| Compound | Case | Method | Remark | Result |
|---|---|---|---|---|
| the reaction TaCl5* → TaCl4* + Cl* on Si-terminated TaSi2(10-12) precovered with 13.8 H per nm² | 1.53 nm² cell | harmonic transition-state theory on RPBE//rev-vdW-DF2 | the surface itself rearranges; any barrier to entering the layer is left out; may be too fast, as any rise to the separated fragments isn't counted | log10 of the reactive sticking probability at 300 °C, assuming no blocking by the layer -16.7 |
| bare GaN(10-10) | ordered monolayer of the phosphonic acid C12H24F3O3P (R-PO(OH)2 → RPO3H* + H*, R = 12,12,12-trifluorododecyl, H* on a surface anion) | optB88-vdW on rev-vdW-DF2 geometries | not checked against measurements; a small difference, which magnifies errors; at one density or more, protons moved, so the layer isn't quite the equation's product | ΔE_rxn per additional molecule for a coverage change from 2.43 to 3.04 nm⁻² (exothermic if negative) -6.9 eV; ΔE_rxn per additional molecule for a coverage change from 3.04 to 4.06 nm⁻² (exothermic if negative) -3.2 eV |